Simulation summary

r²SCAN run on monoclinic ordered In0.125Al0.875N (Cm, no. 8), rhenium atom occupying an indium lattice site (ReIn), ordered phase of the alloy (remark: the spin is unsure) finished: Re site-projected magnetic moment inside the PAW augmentation sphere, defect charge +2 = 1.51 Bohr magnetons, Re site-projected magnetic moment inside the PAW augmentation sphere, defect charge +1 = 0.81 Bohr magnetons